Computed values

## (10-11) hexagonal La2O2S surface [P-3m1, no. 164], 9.3 Å slab
PBEsol results
surface energy: 0.61 J/m²

## SnO2 [P3121], (10-10) surface, 10.6 Å film
SevenNet-l3i5 (machine-learned potential) results
surface energy: 0.20 J/m²

## (1 0 0) Cd2SeS surface [Pmn2_1, no. 31], 4.3 Å slab
RPBE results
remark: doubtful: it includes the strain energy of another functional's geometry
surface energy: 0.15 J/m²

## (11-20) GaBP2 surface [P3m1, no. 156], 3.5 Å slab
PBEsol results
surface energy: 0.55 J/m²

## (0 1 0) In2Ga3P2As3 surface [Imm2, no. 44], 6.1 Å slab
LAK results
remark: doubtful: it includes the strain energy of another functional's geometry
surface energy: 0.76 J/m²

## (11-20) Al2PAs surface [R-3m, no. 166], 16.4 Å slab
MACE-MPA-0 (machine-learned potential) results
surface energy: 0.68 J/m²

## (1 1 0) YScN2 surface [P4/mmm, no. 123], 7.1 Å slab
PBE results
surface energy: 0.95 J/m²

## (0 0 1) ZrTiO4 surface [P2/c, no. 13], 12.7 Å slab
r²SCAN results
surface energy: 1.17 J/m²

## (0 0 1) Hg surface [Im-3m, no. 229], 5.7 Å slab
MACE-MPA-0 (machine-learned potential) results
surface energy: 0.09 J/m²

## (1 1 0) CuInTe2 surface [I-42d, no. 122], 6.7 Å slab
SevenNet-l3i5 (machine-learned potential) results
surface energy: 0.22 J/m²

## In [I4/mmm], (100) surface, 10.1 Å film
PBEsol results
surface energy: 0.51 J/m²
expt.: In (I4/mmm): mean surface energy = 0.63 J/m² (generally measured just below the melting point)

## (10-10) Fe2P-type Pt2Ge surface, 5.9 Å slab
SevenNet-l3i5 (machine-learned potential) results
surface energy: 1.12 J/m²

## (1 1 0) Heusler LiPd2Ge surface [Fm-3m, no. 225], 6.4 Å slab
LDA results
remark: doubtful: it includes the strain energy of another functional's geometry
surface energy: 1.14 J/m²

## (0 0 1) m-HfO2 surface, 10.4 Å slab
PBEsol results
surface energy: 1.68 J/m²

## orthorhombic PtSi [Pnma], (100) surface, 11.2 Å film
PET-OMAD-S (machine-learned potential) results
surface energy: 1.64 J/m²

## (11-20) In4AlSb5 surface [R3m, no. 160], 9.1 Å slab
PET-OMat-S (machine-learned potential) results
surface energy: 0.37 J/m²

## (1 0 0) WMo surface [Cmmm, no. 65], 6.3 Å slab
PBE results
remark: doubtful: it includes the strain energy of another functional's geometry
surface energy: 3.64 J/m²

## (1 1 0) Pb4SSe3 surface [P4/mmm, no. 123], 12.1 Å slab
PET-OMat-S (machine-learned potential) results
surface energy: 0.12 J/m²

## (1 0 0) orthorhombic perovskite SrHfO3 surface [Pnma, no. 62], 11.5 Å slab
PBEsol results
surface energy: 1.39 J/m²

## (1 1 0) WMoN surface [P2/m, no. 10], 9.9 Å slab
PBEsol results
remark: doubtful: it includes the strain energy of another functional's geometry
surface energy: 2.62 J/m²

## (0001) A-type Lu2O3 surface [P-3m1, no. 164], 11.5 Å slab
r²SCAN results
remark: doubtful: it includes the strain energy of another functional's geometry
surface energy: 1.00 J/m²

## ScCu2InO4 [P-3m1], (11-20) surface, 4.8 Å film
WC results
remark: doubtful: it includes the strain energy of another functional's geometry
surface energy: 1.19 J/m²

## (1 0 0) Sn2CGe surface [Pmn2_1, no. 31], 5.8 Å slab
LDA results
remark: doubtful: it includes the strain energy of another functional's geometry
surface energy: 1.06 J/m²

## strontianite (SrCO3) [Pnma], (001) surface, 8.5 Å film
PBE results
surface energy: 0.55 J/m²

## (1 0 0) PtNi2 surface [Immm, no. 71], 5.3 Å slab
SevenNet-l3i5 (machine-learned potential) results
surface energy: 2.42 J/m²

## (1 1 0) TlBi surface [F-43m, no. 216], 9.7 Å slab
r²SCAN+SOC results
remark: doubtful: it includes the strain energy of another functional's geometry
surface energy: 0.24 J/m²

## (0 1 0) PbSO3 surface [P2_1/m, no. 11], 8.0 Å slab
PBE results
remark: doubtful: it includes the strain energy of another functional's geometry
surface energy: 0.36 J/m²

## stishovite (SiO2), (1 0 0)-oriented surface, 8.4 Å slab
PBE results
remark: doubtful: it includes the strain energy of another functional's geometry
surface energy: 0.97 J/m²
expt.: SiO2 (amorphous): mean surface energy = 0.259 J/m² (296 K, surface in air, HF solution calorimetry)

## (1 0 0) WMoSi4 surface [C2/m, no. 12], 7.8 Å slab
PBE results
remark: doubtful: it includes the strain energy of another functional's geometry
surface energy: 2.41 J/m²

## Ta2O5 [Pmmn], (010) surface, 6.5 Å film
PBEsol results
surface energy: 0.78 J/m²

## (1 1 1) fluorite-type CoSi2 surface [Fm-3m, no. 225], 15.3 Å slab
SevenNet-0 (machine-learned potential) results
surface energy: 0.86 J/m²

## monoclinic ZrO2 [P21/c], (001) surface, 7.8 Å film
PBEsol results
surface energy: 1.44 J/m²
expt.: ZrO2 (monoclinic, P21/c): mean surface energy = 2.9 J/m² (surface enthalpy, hydrated surface, averaged over facets, calorimetry on nanoparticles)